Calculated properties

Tl2Hg3Se4 (space group No. 15), arsenic substituting for selenium (site 1 of 2), 1 out of 16; r2SCAN; lattice constant a 12.24 Å; lattice constant b 6.976 Å; lattice constant c 13.59 Å; mean distance from the doped site to its 2 nearest neighbours 2.544 Å; change in volume per atom -0.792 %
Ca6Cu14MgZn2Ag (space group No. 160); PBEsol; density of states within about 0.4 eV of the Fermi level 0.470 states/eV per atom; energy of mixing from Ca3Cu7MgZn and Ca3Cu7ZnAg in the R-3m structure -4.073 meV/atom
Zr2NbPd (space group P4/mmm), (110) surface, 9.5 Å film; HISS; work function 4.00 eV
In3GaB4As6Sb2 (space group P1); PBEsol; volume 20.5 Å³/atom
BaMg2S3 (space group No. 71), (010) surface plane, thickness t = 12.9 Å; optB86b-vdW (remark: doubtful: it includes the strain energy of another functional's geometry); surface energy 0.60 J/m2
Sc3InAl2N6 (space group No. 10), neutral antisite aluminum on the scandium sublattice (site 1 of 2), 24-atom supercell, referenced to the pure elements; HSE06 (remark: doubtful: it includes the strain energy of another functional's geometry); formation energy 1.69 eV
MgMo2Si2 (space group No. 127); r²SCAN+SOC; density of states within about 0.4 eV of the Fermi level 0.188 states/eV per atom
Pd8GaGe2 (space group Immm), (001) surface, 11.6 Å film; r2SCAN; theoretical band gap 0.00 eV
Ca3NiMnO6 (space group No. 167); PBEsol+DMFT (remark: not the ground state); theoretical band gap 2.51 eV
Al4NP2As (space group No. 25), indium substituting for aluminum (site 2 of 4), 1 out of 16; HSE06; theoretical widest gap near the Fermi level 1.403 eV; theoretical gap between filled and empty levels 1.403 eV
hexagonal TaB2; PBEsol; density of states within about 0.4 eV of the Fermi level 0.330 states/eV per atom
Hf5Ti3C8 (space group No. 1), neutral vacancy on the titanium sublattice (site 1 of 3), 48-site supercell; HSE06; density of states within about 0.4 eV of the Fermi level 0.178 states/eV per atom